Computed values

At the LAK + Landauer transport level, the W(110)/RuAl(110) interface (bcc W, CsCl-type RuAl) (listed from the bottom up, matched at 11:6 surface cells, strained by up to 0.9%, each crystal's close-packed rows turned from the last one's by 9°) (remark: the same calculation in r2SCAN missed its lab check on sharp joins of pure metals; an idealized interface) shows a specific resistance of 1.70 fΩ m², a mean electron reflection probability (incident from the lower W) of 49.3 %, a mean electron reflection probability (incident from the upper RuAl) of 73.3 % and a Landauer conductance per area of 0.3602 ×10¹⁵ S/m².